DFT results

Calculations on InOH in Fddd (fixed InOF cell) with PBE yield a hole eff. mass (directional harmonic avg.) of 1.482 mₑ.
Calculations on HfSnSi2O8 in I-4m2 (+3% shear deformation between [100] and [001]) with PBE (remark: without LO-TO splitting) yield a highest-frequency Γ mode without LO–TO splitting of 975 1/cm.
With PET-MAD-S 1.6 (machine-learned potential), we obtain for WS3 in P6/mmm a Hill shear modulus of 39.68 GPa, an E_Hill of 102.9 GPa, a C11 of 167.4 GPa, a C12 of 44.65 GPa, a C13 of 34.65 GPa and a C33 of 196.7 GPa.
Calculations on ordered Sn0.5Si0.5O2 in P21 ((001) biaxial strain, ε∥ = +3%, ε⊥ = 0) with HSE06@PBE yield a computed Eg of 4.93 eV.
Calculations on SrLaGaO4 in I4mm ((110) in-plane biaxial strain of -0.75%) with vdW-DF-cx yield an electron effective mass of 0.73 mₑ.
With PBEsol, we obtain for Cu4TiS4 in I-42m (at 5 gigapascals) a mean atomic volume of 15.9 A^3/atom.
Calculations on a nanosheet of W2ReS6 with rSCAN yield an electronic DOS in a window of about ±0.2 eV centered on the Fermi energy of 0.469 states/eV per atom.
Calculations on a nanosheet of BiSb3Se3Te3 with rSCAN yield a CBM depth below vacuum of 4.68 eV.
Calculations on Pb2SbF in P4/mmm with PBEsol yield a compression modulus of 49 GPa.
Calculations on Ge2SbAlTe5 in P3m1 with LDA yield an electronic DOS in a window of about ±0.4 eV centered on the Fermi energy of 0.213 states/eV per atom.
With r2SCAN, we obtain for SnSrHf2O6 in Amm2 a computed Eg of 3.83 eV.
With SevenNet-l3i5 (machine-learned potential), we obtain for Ga3PSb2 in Imm2 a lowest zone-centre optic mode frequency (negative when imaginary) of 61.79 1/cm.
Calculations on Zr4CdSnC2 in P-6m2 with TPSS (remark: doubtful: it includes the strain energy of another functional's geometry) yield a ΔEf of -0.78 eV atom⁻¹.
With PBEsol, we obtain for Cd6S3Se2Te in Cm (+1.6% uniaxial strain along [010]) a strain-induced change in total energy of 0.879 meV/atom and a uniaxial normal stress (compression negative) of 0.716 GPa.
Calculations on MnTe in Cmcm (+1.2% uniaxial deformation along [010]) with rev-vdW-DF2 yield a total magnetic moment per atom of 0.00 μB per atom.
With PET-OMat-S (machine-learned potential), we obtain for Pb7S4Se3 in R3m a Hill shear modulus of 24.59 GPa, an E_Hill of 62.91 GPa, a total energy minus that of the R-3m configuration in which 29% of pairs are unlike of -0.026 meV/atom, a Poisson's ratio (Voigt–Reuss–Hill average) of 0.279, an isotropic aggregate VP of 3.248 km/s and a transverse acoustic velocity vT in polycrystalline form of 1.798 km/s.